Q: What does DFT (r2SCAN) give for NbPd4Au3 (I4/mmm, #139)?
A: The crystal density is 14.24 g/cc, the mean NN distance is 2.783 Å, the unit-cell parameter a is 4.043 Å, the lattice parameter c is 15.83 Å and the Nb-site bond length averaged over the 12 nearest neighbours is 2.793 Å.

Q: What does DFT (LDA) give for LiTiPtGa (F-43m, #216)?
A: The volume is 13.5 Å³ per atom.